Calculated properties

We ran r²SCAN+rVV10 on Sc<sub>2</sub>Te<sub>3</sub> in No. 11 and found that its electron effective mass along the a axis is 0.44 m0, its electron effective mass m<sub>e</sub>* along the b direction is 0.62 m0 and its m<sub>e</sub>* (⊥ ab) is 2.6 m0.
When AuSbS<sub>2</sub> in No. 2 is calculated with r²SCAN+rVV10, the m<sub>e</sub>* at 11° from [1−10] is 0.29 m0, the m<sub>e</sub>* at 10° from [111] is 0.46 m0 and the m<sub>e</sub>* at 13° from [10−1] is 0.69 m0.
When KH<sub>3</sub>P<sub>2</sub>O<sub>6</sub> in No. 14 is calculated with r2SCAN meta-GGA, the electron effective mass at 2° from the normal to the ab plane is 1.5 m0, the electron effective mass m<sub>e</sub>* along the b direction is 2.6 m0 and the effective mass of electrons at an angle of 2° to the crystallographic a axis is 4.2 m0.
We ran r²SCAN+U on perovskite GdCrO<sub>3</sub> and found that its electron effective mass m<sub>e</sub>* along the b direction is 1.3 m0, its c-axis electron effective mass is 1.3 m0 and its electron effective mass along the a axis is 1.3 m0.